| compound | space group | theory | result |
|---|---|---|---|
| V2B | I4/mcm, no. 140 | DFT (r2SCAN) | spin polarisation of the current, negative for the minority spin 0.00 %; lowest plasma frequency of any direction 3.40 eV; highest plasma frequency of any direction 5.17 eV; resistivity times mean free path 10.3 10⁻¹⁶ Ω m²; resistivity times mean free path, along the best axis 6.6 10⁻¹⁶ Ω m²; resistivity times mean free path, along the worst axis 14.4 10⁻¹⁶ Ω m² |
| Sr2CoO4 | I4/mmm, no. 139 | DFT (r2SCAN) | spin polarisation of the current, negative for the minority spin 61 %; lowest plasma frequency of any direction 0.42 eV; highest plasma frequency of any direction 3.43 eV; resistivity times mean free path 31.3 10⁻¹⁶ Ω m²; resistivity times mean free path, along the best axis 21.2 10⁻¹⁶ Ω m²; resistivity times mean free path, along the worst axis 831.1 10⁻¹⁶ Ω m² |
| YZnGe | P63/mmc | DFT (r2SCAN) | spin polarisation of the current, negative for the minority spin 0.00 %; lowest plasma frequency of any direction 1.81 eV; highest plasma frequency of any direction 2.95 eV; resistivity times mean free path 41.0 10⁻¹⁶ Ω m²; resistivity times mean free path, along the best axis 33.0 10⁻¹⁶ Ω m²; resistivity times mean free path, along the worst axis 79.5 10⁻¹⁶ Ω m² |
| Sr2Pd | C2/m, no. 12 | r2SCAN+rVV10 | spin polarisation of the current, negative for the minority spin 0.00 %; root-mean-square Fermi velocity 4.22 10⁵ m/s; lowest plasma frequency of any direction 2.29 eV; resistivity times mean free path 34.6 10⁻¹⁶ Ω m²; resistivity times mean free path, along the best axis 28.9 10⁻¹⁶ Ω m²; resistivity times mean free path, along the worst axis 41.1 10⁻¹⁶ Ω m² |
| Sr7Au5 | C2/m, no. 12 | DFT (r2SCAN) | spin polarisation of the current, negative for the minority spin 0.00 %; lowest plasma frequency of any direction 2.26 eV; highest plasma frequency of any direction 2.53 eV; resistivity times mean free path 36.6 10⁻¹⁶ Ω m²; resistivity times mean free path, along the best axis 33.0 10⁻¹⁶ Ω m²; resistivity times mean free path, along the worst axis 40.8 10⁻¹⁶ Ω m² |
| Bi2In3S7 | Cmc21 | r2SCAN+rVV10 | spin polarisation of the current, negative for the minority spin 0.00 %; root-mean-square Fermi velocity 2.85 10⁵ m/s; lowest plasma frequency of any direction 1.06 eV; resistivity times mean free path 62.6 10⁻¹⁶ Ω m²; resistivity times mean free path, along the best axis 36.5 10⁻¹⁶ Ω m²; resistivity times mean free path, along the worst axis 121.4 10⁻¹⁶ Ω m² |
| ZrInSn | Cmcm, no. 63 | DFT (r2SCAN) | spin polarisation of the current, negative for the minority spin 0.00 %; lowest plasma frequency of any direction 3.89 eV; highest plasma frequency of any direction 4.66 eV; resistivity times mean free path 17.3 10⁻¹⁶ Ω m²; resistivity times mean free path, along the best axis 14.1 10⁻¹⁶ Ω m²; resistivity times mean free path, along the worst axis 19.8 10⁻¹⁶ Ω m² |
| rock-salt YAs | Fm-3m | DFT (r2SCAN) | spin polarisation of the current, negative for the minority spin 0.00 %; lowest plasma frequency of any direction 1.72 eV; highest plasma frequency of any direction 1.72 eV; resistivity times mean free path 102.7 10⁻¹⁶ Ω m²; resistivity times mean free path, along the best axis 102.7 10⁻¹⁶ Ω m²; resistivity times mean free path, along the worst axis 102.7 10⁻¹⁶ Ω m² |
| SrIrGa4 | Pmma, no. 51 | DFT (r2SCAN) | spin polarisation of the current, negative for the minority spin 0.00 %; lowest plasma frequency of any direction 3.09 eV; highest plasma frequency of any direction 4.50 eV; resistivity times mean free path 22.5 10⁻¹⁶ Ω m²; resistivity times mean free path, along the best axis 17.2 10⁻¹⁶ Ω m²; resistivity times mean free path, along the worst axis 32.2 10⁻¹⁶ Ω m² |
| Y2Ni2Sn | Immm, no. 71 | DFT (r2SCAN) | spin polarisation of the current, negative for the minority spin 0.00 %; lowest plasma frequency of any direction 2.91 eV; highest plasma frequency of any direction 4.04 eV; resistivity times mean free path 15.9 10⁻¹⁶ Ω m²; resistivity times mean free path, along the best axis 13.8 10⁻¹⁶ Ω m²; resistivity times mean free path, along the worst axis 22.2 10⁻¹⁶ Ω m² |
| NbRu | P4/mmm | DFT (r2SCAN) | spin polarisation of the current, negative for the minority spin 18 %; lowest plasma frequency of any direction 6.31 eV; highest plasma frequency of any direction 7.10 eV; resistivity times mean free path 5.9 10⁻¹⁶ Ω m²; resistivity times mean free path, along the best axis 5.3 10⁻¹⁶ Ω m²; resistivity times mean free path, along the worst axis 6.2 10⁻¹⁶ Ω m² |
| TiPt2Cu | I4/mmm, no. 139 | DFT (r2SCAN) | spin polarisation of the current, negative for the minority spin 0.00 %; lowest plasma frequency of any direction 3.98 eV; highest plasma frequency of any direction 6.21 eV; resistivity times mean free path 12.2 10⁻¹⁶ Ω m²; resistivity times mean free path, along the best axis 7.3 10⁻¹⁶ Ω m²; resistivity times mean free path, along the worst axis 18.2 10⁻¹⁶ Ω m² |
| ZrCu3 | Pmmn | DFT (r2SCAN) | spin polarisation of the current, negative for the minority spin 0.00 %; lowest plasma frequency of any direction 3.40 eV; highest plasma frequency of any direction 4.81 eV; resistivity times mean free path 12.2 10⁻¹⁶ Ω m²; resistivity times mean free path, along the best axis 9.0 10⁻¹⁶ Ω m²; resistivity times mean free path, along the worst axis 17.5 10⁻¹⁶ Ω m² |
| Sc2WC2 | C2/c, no. 15 | DFT (r2SCAN) | spin polarisation of the current, negative for the minority spin 0.00 %; lowest plasma frequency of any direction 2.79 eV; highest plasma frequency of any direction 3.43 eV; resistivity times mean free path 19.6 10⁻¹⁶ Ω m²; resistivity times mean free path, along the best axis 15.7 10⁻¹⁶ Ω m²; resistivity times mean free path, along the worst axis 23.5 10⁻¹⁶ Ω m² |
| Nb3B2 | P-3m1 | r2SCAN+rVV10 | spin polarisation of the current, negative for the minority spin 0.00 %; root-mean-square Fermi velocity 3.68 10⁵ m/s; lowest plasma frequency of any direction 3.21 eV; resistivity times mean free path 12.5 10⁻¹⁶ Ω m²; resistivity times mean free path, along the best axis 10.9 10⁻¹⁶ Ω m²; resistivity times mean free path, along the worst axis 17.6 10⁻¹⁶ Ω m² |
| ScTi | P-6m2, no. 187 | DFT (r2SCAN) | spin polarisation of the current, negative for the minority spin 0.00 %; lowest plasma frequency of any direction 2.50 eV; highest plasma frequency of any direction 2.60 eV; resistivity times mean free path 17.7 10⁻¹⁶ Ω m²; resistivity times mean free path, along the best axis 14.7 10⁻¹⁶ Ω m²; resistivity times mean free path, along the worst axis 19.7 10⁻¹⁶ Ω m² |
| ZrIr | Pm-3m, no. 221 | DFT (r2SCAN) | spin polarisation of the current, negative for the minority spin 0.00 %; lowest plasma frequency of any direction 7.50 eV; highest plasma frequency of any direction 7.50 eV; resistivity times mean free path 6.0 10⁻¹⁶ Ω m²; resistivity times mean free path, along the best axis 6.0 10⁻¹⁶ Ω m²; resistivity times mean free path, along the worst axis 6.0 10⁻¹⁶ Ω m² |
| NiZnSn | F-43m, no. 216 | r2SCAN+rVV10 | spin polarisation of the current, negative for the minority spin 0.00 %; root-mean-square Fermi velocity 10.13 10⁵ m/s; lowest plasma frequency of any direction 8.10 eV; resistivity times mean free path 7.6 10⁻¹⁶ Ω m²; resistivity times mean free path, along the best axis 7.6 10⁻¹⁶ Ω m²; resistivity times mean free path, along the worst axis 7.6 10⁻¹⁶ Ω m² |
| Sc2SbTe | P6_3/mmc, no. 194 | DFT (r2SCAN) | spin polarisation of the current, negative for the minority spin 0.00 %; lowest plasma frequency of any direction 2.01 eV; highest plasma frequency of any direction 3.59 eV; resistivity times mean free path 20.3 10⁻¹⁶ Ω m²; resistivity times mean free path, along the best axis 16.1 10⁻¹⁶ Ω m²; resistivity times mean free path, along the worst axis 42.4 10⁻¹⁶ Ω m² |
| Li2Ag | P6/mmm, no. 191 | r2SCAN+rVV10 | spin polarisation of the current, negative for the minority spin 0.00 %; root-mean-square Fermi velocity 9.12 10⁵ m/s; lowest plasma frequency of any direction 6.66 eV; resistivity times mean free path 10.5 10⁻¹⁶ Ω m²; resistivity times mean free path, along the best axis 10.1 10⁻¹⁶ Ω m²; resistivity times mean free path, along the worst axis 10.7 10⁻¹⁶ Ω m² |
| K5Sb2P2 | C2/m, no. 12 | DFT (r2SCAN) | spin polarisation of the current, negative for the minority spin 0.00 %; lowest plasma frequency of any direction 0.34 eV; highest plasma frequency of any direction 1.91 eV; resistivity times mean free path 105.0 10⁻¹⁶ Ω m²; resistivity times mean free path, along the best axis 40.0 10⁻¹⁶ Ω m²; root-mean-square Fermi velocity 2.94 10⁵ m/s |
| V4AlC3 MAX phase | - | DFT (r2SCAN) | spin polarisation of the current, negative for the minority spin 0.00 %; lowest plasma frequency of any direction 1.56 eV; highest plasma frequency of any direction 2.88 eV; resistivity times mean free path 21.8 10⁻¹⁶ Ω m²; resistivity times mean free path, along the best axis 17.3 10⁻¹⁶ Ω m²; resistivity times mean free path, along the worst axis 45.1 10⁻¹⁶ Ω m² |
| ordered YTe0.2Se0.8 | C2/m, no. 12 | r2SCAN+rVV10 | spin polarisation of the current, negative for the minority spin 0.00 %; root-mean-square Fermi velocity 6.04 10⁵ m/s; lowest plasma frequency of any direction 3.75 eV; resistivity times mean free path 16.6 10⁻¹⁶ Ω m²; resistivity times mean free path, along the best axis 14.9 10⁻¹⁶ Ω m²; resistivity times mean free path, along the worst axis 21.0 10⁻¹⁶ Ω m² |
| FeB-type hafnium monosilicide | Pnma, no. 62 | DFT (r2SCAN) | spin polarisation of the current, negative for the minority spin 0.00 %; lowest plasma frequency of any direction 2.85 eV; highest plasma frequency of any direction 3.06 eV; resistivity times mean free path 32.2 10⁻¹⁶ Ω m²; resistivity times mean free path, along the best axis 29.3 10⁻¹⁶ Ω m²; resistivity times mean free path, along the worst axis 35.2 10⁻¹⁶ Ω m² |
| HfZrN2 | R-3m | DFT (r2SCAN) | spin polarisation of the current, negative for the minority spin 0.00 %; lowest plasma frequency of any direction 7.07 eV; highest plasma frequency of any direction 8.13 eV; resistivity times mean free path 8.0 10⁻¹⁶ Ω m²; resistivity times mean free path, along the best axis 7.5 10⁻¹⁶ Ω m²; resistivity times mean free path, along the worst axis 9.1 10⁻¹⁶ Ω m² |
| ZrAl4C4 | P-3m1, no. 164 | DFT (r2SCAN) | spin polarisation of the current, negative for the minority spin 0.00 %; lowest plasma frequency of any direction 0.40 eV; highest plasma frequency of any direction 0.84 eV; resistivity times mean free path 204.3 10⁻¹⁶ Ω m²; resistivity times mean free path, along the best axis 159.9 10⁻¹⁶ Ω m²; resistivity times mean free path, along the worst axis 459.3 10⁻¹⁶ Ω m² |
| TcRu2 | Cmcm, no. 63 | DFT (r2SCAN) | spin polarisation of the current, negative for the minority spin 0.00 %; lowest plasma frequency of any direction 6.73 eV; highest plasma frequency of any direction 7.79 eV; resistivity times mean free path 6.0 10⁻¹⁶ Ω m²; resistivity times mean free path, along the best axis 5.0 10⁻¹⁶ Ω m²; resistivity times mean free path, along the worst axis 6.8 10⁻¹⁶ Ω m² |
| LuNiAl2 | Cmcm, no. 63 | DFT (r2SCAN) | spin polarisation of the current, negative for the minority spin 0.00 %; lowest plasma frequency of any direction 3.33 eV; highest plasma frequency of any direction 5.09 eV; resistivity times mean free path 16.7 10⁻¹⁶ Ω m²; resistivity times mean free path, along the best axis 11.6 10⁻¹⁶ Ω m²; resistivity times mean free path, along the worst axis 25.1 10⁻¹⁶ Ω m² |
| ScZr4N | C2/c, no. 15 | DFT (r2SCAN) | spin polarisation of the current, negative for the minority spin 0.00 %; lowest plasma frequency of any direction 1.67 eV; highest plasma frequency of any direction 2.33 eV; resistivity times mean free path 23.7 10⁻¹⁶ Ω m²; resistivity times mean free path, along the best axis 18.5 10⁻¹⁶ Ω m²; resistivity times mean free path, along the worst axis 32.9 10⁻¹⁶ Ω m² |
| Ti2GaSi3 | Amm2, no. 38 | DFT (r2SCAN) | spin polarisation of the current, negative for the minority spin 0.00 %; lowest plasma frequency of any direction 2.70 eV; highest plasma frequency of any direction 4.52 eV; resistivity times mean free path 21.2 10⁻¹⁶ Ω m²; resistivity times mean free path, along the best axis 14.4 10⁻¹⁶ Ω m²; resistivity times mean free path, along the worst axis 29.5 10⁻¹⁶ Ω m² |
| Nb3Mo | Fm-3m, no. 225 | DFT (r2SCAN) | spin polarisation of the current, negative for the minority spin 0.00 %; lowest plasma frequency of any direction 8.55 eV; highest plasma frequency of any direction 8.55 eV; resistivity times mean free path 5.0 10⁻¹⁶ Ω m²; resistivity times mean free path, along the best axis 5.0 10⁻¹⁶ Ω m²; resistivity times mean free path, along the worst axis 5.0 10⁻¹⁶ Ω m² |
| Ta4Ru | R-3m, no. 166 | DFT (r2SCAN) | spin polarisation of the current, negative for the minority spin 0.00 %; lowest plasma frequency of any direction 4.67 eV; highest plasma frequency of any direction 5.44 eV; resistivity times mean free path 11.6 10⁻¹⁶ Ω m²; resistivity times mean free path, along the best axis 10.7 10⁻¹⁶ Ω m²; resistivity times mean free path, along the worst axis 14.1 10⁻¹⁶ Ω m² |